Calculated properties

compound & symmetry & case & functional & remark & result \\
\hline
polar orthorhombic (Pca21) HfO2 with Sc on 6.25% of the cation sites and H on 3.12% of the anion sites & - & stress-free, one quasi-random Hf30Sc2O62H2 cell, single domain, axis 1 the long one and 3 along the polarization as counted from fluorite & PBEsol & not checked against measurements & C11 382 GPa; C22 386 GPa; C33 384 GPa; C23 128 GPa; C13 116 GPa; C12 148 GPa \\
pristine SrO-terminated (001) facet of SrTiO3 in its tetragonal phase & - & etch step CCl4(g) → CCl3 (on 1 Sr) + Cl (on 2 Sr), where the CCl3 is held only through its Cl, with no bond from its C to the surface (CCl4 breaking its C-Cl bond), 1.21 nm² supercell & transition-state theory on rev-vdW-DF2//r2SCAN+rVV10 & not checked against measurements; a structure isn't fully relaxed; the path was followed in a higher electronic state & base-10 logarithm of the forward rate per unoccupied site in s⁻¹, from the gas at 1 Torr, 25 °C -5.8; base-10 logarithm of the forward rate per unoccupied site in s⁻¹, from the gas at 1 Torr, 250 °C -2.2; base-10 logarithm of the forward rate per unoccupied site in s⁻¹, from the gas at 1 Torr, 600 °C -0.2; log10 k (k in s⁻¹) at 25 °C, starting from the adsorbed state -4.6; log10 k (k in s⁻¹) at 250 °C, starting from the adsorbed state 3.1; log10 k (k in s⁻¹) at 600 °C, starting from the adsorbed state 7.3 \\
hydroxylated α-cristobalite SiO2(101) (single silanols, 4.9 OH/nm²) & - & reaction O-AlMeCl* + N2H4 → O-AlCl(NHNH2)* + CH4 (co-reactant's ligand exchange; following O-H* + AlMe2Cl → O-AlMeCl* + CH4; the grafted Al is bonded to one O and one OH of the surface), cell area 1.63 nm² & transition-state theory on HSE06-D3(BJ)//r2SCAN+rVV10 & r2SCAN+rVV10 missed its lab check on barriers; a lower path may exist & log10 of the gas-surface reaction rate per available site (s⁻¹) at a reactant partial pressure of 1 Torr and 300 °C 0.3; log10 of the gas-surface reaction rate per available site (s⁻¹) at a reactant partial pressure of 1 Torr and 400 °C 0.4; log10 k for the surface reaction of the adsorbed reactant (k in s⁻¹, 100 °C) -5.5; log10 k for the surface reaction of the adsorbed reactant (k in s⁻¹, 200 °C) -1.9; log10 k for the surface reaction of the adsorbed reactant (k in s⁻¹, 300 °C) 0.5; log10 k for the surface reaction of the adsorbed reactant (k in s⁻¹, 400 °C) 2.1 \\
an extra W atom in organosilicate glass (SiCOH) with two methyl groups to three Si & - & mean over cells' lowest sites & DD-PBE0 on r2SCAN geometries & not checked against measurements; the glass is a bond-switching model; this method may prefer other sites & double donor level (+/2+) above E_v 3.77 eV; donor level (0/+) above E_v 5.37 eV \\
glassy In2O3 & - & O atom (neighbours In at 2.06 Å (which has 5 O), In at 2.08 Å (5 O), In at 2.08 Å (5 O); 2.52 Å from the defect) at an O vacancy (charge +2; the missing O was bonded to 4 In; nearest metals In at 2.4 Å, In at 2.4 Å, In at 2.4 Å, In at 2.5 Å and In at 3.1 Å) & LAK with a full core hole on r2SCAN geometries & such values missed their lab check; a learned potential made the glass & defect-induced shift of the same atom's O K-edge onset -0.26 eV; ΔE_centroid (O K-edge XAS, relative to the same atom without the defect) 0.30 eV \\
4H-SiC & P63mc & B on C's site next to Si on C's site, in its lowest form at each charge & r2SCAN & not checked against measurements & lowest principal elastic dipole moment at charge +1 and E_F = E_v (positive sign: defect expands the lattice) 5.7 eV; intermediate principal double-force moment of the defect (elastic dipole, positive = expansive), charge +1, Fermi level at the top of the valence band 32.9 eV; largest principal value of the elastic dipole tensor in charge state +1 with the Fermi level at the VBM (positive for lattice expansion) 36.8 eV \\
layered hexagonal (held flat) AlN with Y on 8.33% of the cation sites & - & clamped to the wurtzite phase's (0001) plane at +3% biaxial strain, one quasi-random Al44Y4N48 cell & LDA & not checked against measurements & a 3.244 Å; unit-cell edge c 4.309 Å \\
IM2 along the aqueous-phase pathway for Si–N bond breaking by the HF2⁻ anion in the Si(OH)3-NHSiH3 cluster model of silicon nitride & - & 1 further explicit water, etchant at 1 mol/L, associative path; at this point: adduct & B3LYP-D4/C-PCM & - & silicon–nitrogen separation along the bond to the leaving group 2.012 Å; d(Si–F) of the new bond 1.706 Å; angle θ between the newly formed bond and the bond to the leaving group (LG) 176 deg \\
Si(111) surface with each topmost Si atom capped by one CH3 & - & surface Si atom (bonded to 3 Si, and to F of the adsorbate; 2.0 Å below the adsorbate-free surface's top heavy atom) beside reacted ClF3 (split into ClF (with no bond to the surface), CH3F (with CH3 from the slab, with no bond to the surface) and F (on Si)), adsorbed at a surface density of 0.87 × 10¹⁴ per cm² & r2SCAN on r2SCAN+rVV10 geometries & other products may be lower & ground-state QTAIM charge of Si 0.59 e; q_Bader(Si) with the core hole (hole charge included) -0.38 e \\
gaseous Sc(NH2)Cl2 & - & - & ωB97X-D3(BJ) & - & permanent dipole moment 2.86 D \\
pre-reaction complex of the gas-phase ligand exchange MoF5 + SiH3N(CH3)2 → Mo(N(CH3)2)F4 + SiH3F & - & spin doublet & ωB97M-V//ωB97X-D3(BJ) & not checked against measurements & H − H(separated reactants) at 298 K -129.3 kJ/mol \\
(0001) surface of β-Si3N4 bearing 6.0 NH2 and 6.0 NH per square nanometer & - & band of the wag of NH2 bonded to Hf and Si (the 4th highest in wavenumber of 4 such; one mode per cell) at the reacting site after the step N-H* + HfBr4 → N-HfBr3* + HBr, 1.5 nm² surface cell & r2SCAN+rVV10 & such values missed their lab check in r2SCAN+rVV10; the product may have lower forms; less sure, as it couples to atoms that were held & harmonic frequency 767 cm-1 \\
CHCHCCHCC* → CCHCC* + C2H2* on Ir(100) & - & - & rev-vdW-DF2 & this method missed its lab check & forward activation barrier from the adsorbed reactant 1.30 eV \\
reaction 2 Ni(iPr-dad)2(g) + 3/2 [AlCl3]2(g) → Ni2Al3(s) + 8 CH3CCH(g) + 8 HCN(g) + 15/2 H2(g) + 9 HCl(g) & - & iPr-dad: 1,4-diisopropyl-1,4-diazabutadiene & ωB97M-V with measured sublimation enthalpies and rev-vdW-DF2's formation energy of the solid & this method missed its lab check & ΔH_298K for the reaction 35.31 eV \\
cleavage of SiCl4* into SiCl3* and Cl* on CsCl-structured RuSi(110) with Ru/Si termination and 14.4 preadsorbed Si per nm² & - & supercell area of 0.97 nm² & harmonic transition-state theory on rev-vdW-DF2 & this method missed its lab check on clean surfaces' barriers; DFT didn't follow the whole path & decadic logarithm of the forward rate coefficient in s⁻¹ at 200 °C 3.6; decadic logarithm of the forward rate coefficient in s⁻¹ at 300 °C 5.1; decadic logarithm of the forward rate coefficient in s⁻¹ at 400 °C 6.2; log10 of the reaction probability per incident gas molecule at 300 °C -7.3 \\
chlorinated monoclinic HfO2(-111), with 9.2 Cl per nm² & - & ligand transfer Cl* + CF3COOH → CF3COO* + HCl, which hands CF3COO to a top Hf atom (originally bonded to 4 O and 3 Cl), 1.31 nm² cell & rev-vdW-DF2//r2SCAN+rVV10 & r2SCAN+rVV10 missed its lab check on barriers; a lower path may exist; includes the strain of a crowded layer & activation barrier relative to the adsorbed state 1.33 eV; E_TS relative to the separated reactants 0.87 eV; overall energy barrier, desorption included (largest energy rise from any state to any later state) 1.33 eV \\
the reaction HfCp2Cl2* + SiI3* → HfCp2Cl* + SiClI3* on Si-terminated HfSi(210) (axes b < c < a) & - & - & optB88-vdW//rev-vdW-DF2 & this method puts whole depositions too far uphill; an adsorbate has partly split; a pose with a barely broken bond is lower & reaction energy with each species adsorbed separately 0.90 eV \\
rutile GeO2:Hf (P42/mnm) with Hf_Ge on 4.17% of Ge sites, 1.5×10²¹ cm⁻³ & - & neutral dopants arranged periodically, fixed undoped r2SCAN cell, without spin-orbit interaction & r2SCAN & not checked against measurements & number of itinerant carriers in the host bands per dopant 0.00 \\
4H-SiC (P63mc) with V on 2.78% of the Si sites (1.3×10²¹ cm⁻³) & - & periodic array of neutral dopants, site beside 4 C (quasi-cubic), at the undoped r2SCAN lattice, site symmetry m, no spin-orbit coupling & r2SCAN & not checked against measurements; another form is close in energy, and other methods may prefer it & average position of the lowest minority-spin V d state in the conduction band above E_VBM 3.09 eV; bottom of the lowest-lying minority-spin vanadium d band in the conduction band above the valence-band edge 2.36 eV; top of the lowest minority-spin V d level in the conduction band above the valence band edge 3.83 eV; occupation of the lowest V d level in the conduction band in the minority-spin channel 0.0 %; V character of the lowest minority spin V d-derived conduction-band level 60 % \\
gas-phase dissociative ionization e⁻ + NbO(OH)(OiPr)2 → NbO(OH)(OiPr) + OiPr⁺ (rearranged) + 2 e⁻ & - & - & PBE0-D3(BJ)//ωB97X-D3(BJ) & not checked against measurements & 0 K thermochemical limit for the reaction 10.25 eV \\
an O vacancy with added N near the interface of orthorhombic Hf0.5Zr0.5O2(100) on amorphous SiO2 & - & 0.7 Å into the orthorhombic Hf0.5Zr0.5O2 from interface 1 & r2SCAN & one site in one model; a lower state of another sort isn't counted; includes a wider rearrangement of the stack; not checked against measurements & binding energy of N relative to a free N atom (positive if bound), charge state +2 before and after binding 1.99 eV \\
clean rutile TiO2(110) surface & - & reaction Ti* + Hdmae(g) → Ti(dmae)* + H* (on O) (dmae = 2-dimethylaminoethoxide) at a top Ti atom (originally bonded to 5 O), 1.15 nm² supercell & ωB97M-V//r2SCAN+rVV10 & not checked against measurements; sensitive to the slab's thickness & reaction energy for uptake of the ligand -2.40 eV \\
Si–O bond scission by water in the low-k SiOCH cluster model Si(CH3)3–OH under aqueous conditions & - & 3 additional explicit water molecules, pure water, direct pathway without an adduct & DLPNO-CCSD(T)/CBS//B3LYP-D4 plus ωB97M-V/SMD solvation & this method missed its lab check & Gibbs free energy of association of the separated reactants into the reactant complex at 25 °C 18.8 kJ/mol; Gibbs free energy of the transition state (Si–O formation, Si–O cleavage and 4 H transfers) relative to the separated reactants at 25 °C 170.8 kJ/mol; ΔG of the product complex vs. separated reactants (25 °C) 17.3 kJ/mol \\
reaction AlH2(N(CH3)3)* → AlH2* + N(CH3)3* on Al/Cu-terminated η2-CuAl(001) (axes b < c < a) & - & - & r2SCAN+rVV10//rev-vdW-DF2 & the same calculation in rev-vdW-DF2 missed its lab check & forward activation barrier from the adsorbed reactant 0.96 eV \\